First-principles data

When Ru(acac)2(CO)2 adsorbed on Al-terminated RuAl(100) precovered with 11.2 H per nm² (1.61 nm² cell, acac: acetylacetonate) is calculated with rev-vdW-DF2, the minimum adsorbate–surface O–Al distance is 1.78 Å, the minimum adsorbate–surface C–Al distance is 2.08 Å, the longest Ru–C bond in the adsorbed species is 2.36 Å, the d_max(C-C) within the adsorbate is 1.52 Å, the longest Ru–O bond in the adsorbed species is 2.31 Å and the longest C–O bond in the adsorbed species is 1.46 Å.